Fe6CoSi in P4/mmm / SevenNet-0 (machine-learned potential) / frequency of the lowest Γ-point optical mode (negative values denote imaginary frequencies) 29.35 cm^-1
LaAu2Li2 in I4/mmm / MACE-MPA-0 (machine-learned potential) / frequency of the lowest Γ-point optical mode (negative values denote imaginary frequencies) 55.64 cm^-1
UWN4 in #123, under biaxial strain of +1.5% in the (001) plane / SevenNet-l3i5 (machine-learned potential) / frequency of the lowest Γ-point optical mode (negative values denote imaginary frequencies) -223.6 cm^-1
SrReTeO6 in P312 / GGA-PBEsol / frequency of the lowest Γ-point optical mode (negative values denote imaginary frequencies) -119.3 cm^-1
PdS in #194 / GGA-PBEsol / frequency of the lowest Γ-point optical mode (negative values denote imaginary frequencies) 88.36 cm^-1
TaW4Cr4 in #139 / SevenNet-0 (machine-learned potential) / frequency of the lowest Γ-point optical mode (negative values denote imaginary frequencies) 64.24 cm^-1
Fe3Co2Pt4Ni3 in #10 / EAM (force field) / frequency of the lowest Γ-point optical mode (negative values denote imaginary frequencies) 47.67 cm^-1
Pt12AlSi3 in #123 / MACE-MPA-0 (machine-learned potential) / frequency of the lowest Γ-point optical mode (negative values denote imaginary frequencies) -90.14 cm^-1
C28H18N2O2 in #14, at 4.5 GPa / r2SCAN+D3(BJ) / frequency of the lowest Γ-point optical mode (negative values denote imaginary frequencies) 22.99 cm^-1
Pb2CdSnTe4 in #166 / SevenNet-l3i5 (machine-learned potential) / frequency of the lowest Γ-point optical mode (negative values denote imaginary frequencies) 31.73 cm^-1
Fe2Ni12GaGe in I4/mmm / PET-OMat-S (machine-learned potential) / frequency of the lowest Γ-point optical mode (negative values denote imaginary frequencies) 121.5 cm^-1
ordered Zn0.5Hg0.5S0.5Se0.5 in #156, under biaxial strain of -4.5% in the (10-10) plane / GGA-PBEsol / frequency of the lowest Γ-point optical mode (negative values denote imaginary frequencies) 26.60 cm^-1
MnRhPdGa in #216 / PET-OMat-S (machine-learned potential) / frequency of the lowest Γ-point optical mode (negative values denote imaginary frequencies) 142.7 cm^-1
Lu2Mn2O3Se2 in #139 / PET-OMat-S (machine-learned potential) (remark: not the ground state) / frequency of the lowest Γ-point optical mode (negative values denote imaginary frequencies) -75.73 cm^-1
FeMoSe4 in #13 / r2SCAN meta-GGA / frequency of the lowest Γ-point optical mode (negative values denote imaginary frequencies) 100.6 cm^-1
AlB2-type HfB2 in P6/mmm / GGA-PBEsol / frequency of the lowest Γ-point optical mode (negative values denote imaginary frequencies) 451.3 cm^-1
C7H4NiO2S7 in #15 / rVV10 / frequency of the lowest Γ-point optical mode (negative values denote imaginary frequencies) 32.23 cm^-1
C14H12F12I2N2 in #2, at 6 GPa / PET-MAD-S 1.6+D3(BJ) (machine-learned potential) / frequency of the lowest Γ-point optical mode (negative values denote imaginary frequencies) 53.09 cm^-1
ZnSnO3 in #155 / SevenNet-l3i5 (machine-learned potential) / frequency of the lowest Γ-point optical mode (negative values denote imaginary frequencies) 80.60 cm^-1
ordered InP0.2As0.8 in #139 / GFN1-xTB (tight binding) / frequency of the lowest Γ-point optical mode (negative values denote imaginary frequencies) -41.54 cm^-1
Cu2Cr2O7 in #12 / SevenNet-0 (machine-learned potential) (remark: doubtful: it relaxed to a cell whose proportions differ from the given one's by over 8%) / frequency of the lowest Γ-point optical mode (negative values denote imaginary frequencies) -304.3 cm^-1
double perovskite Ba2YNbO6, biaxially strained by +2.4% in the (001) plane, cell otherwise fixed / r2SCAN meta-GGA / frequency of the lowest Γ-point optical mode (negative values denote imaginary frequencies) -66.07 cm^-1
Mn2SiSe4 in #121 / GGA-PBEsol / frequency of the lowest Γ-point optical mode (negative values denote imaginary frequencies) 52.51 cm^-1
BaGeBr6 in #225 / PET-MAD-S 1.6 (machine-learned potential) / frequency of the lowest Γ-point optical mode (negative values denote imaginary frequencies) -48.17 cm^-1
Ta2Nb3Pt in Cmmm / GGA-PBEsol / frequency of the lowest Γ-point optical mode (negative values denote imaginary frequencies) 88.81 cm^-1
Ba2GaNbO6 in #123 / MACE-MPA-0 (machine-learned potential) / frequency of the lowest Γ-point optical mode (negative values denote imaginary frequencies) -66.71 cm^-1
Nb4W2CoAg in R-3m / GGA-PBEsol / frequency of the lowest Γ-point optical mode (negative values denote imaginary frequencies) 99.35 cm^-1
C10H4Cl4N2O2 in #15, at 6 GPa / rVV10 / frequency of the lowest Γ-point optical mode (negative values denote imaginary frequencies) 34.20 cm^-1
CoNiAl2 in #123 / MACE-MPA-0 (machine-learned potential) / frequency of the lowest Γ-point optical mode (negative values denote imaginary frequencies) 160.7 cm^-1
Sr4Ni3PtIn4 in #6 / MACE-MPA-0 (machine-learned potential) / frequency of the lowest Γ-point optical mode (negative values denote imaginary frequencies) 52.19 cm^-1
MgB2Se4 in I4/m / SevenNet-l3i5 (machine-learned potential) / frequency of the lowest Γ-point optical mode (negative values denote imaginary frequencies) 57.72 cm^-1
ordered Cd0.6Hg0.4S0.8Se0.2 in #44 / PET-MAD-S 1.6 (machine-learned potential) / frequency of the lowest Γ-point optical mode (negative values denote imaginary frequencies) -103.4 cm^-1